First-principles data

PBEsol ΔSCF on r2SCAN+rVV10 geometries gives a surface Ru atom (bonded to 9 Ru, and to S of the adsorbate; 0.9 Å below the adsorbate-free surface's top heavy atom) beside reacted SF4 (split into F3S (on Ru) and F (on Ru)) on O-precovered Ru(0001) (0.25 ML, hcp sites, 2×2) (adsorbed at a surface density of 0.99 × 10¹⁴ per cm²) (remark: its lab check passed, but had no case like this; other products may be lower) a Ru 3d5/2 BE (vs. EF, one-point calibration to experiment) of 279.91 eV and a ruthenium 3d5/2 core-electron binding energy shift (ΔCEBE) from the same level in the substrate of -0.08 eV.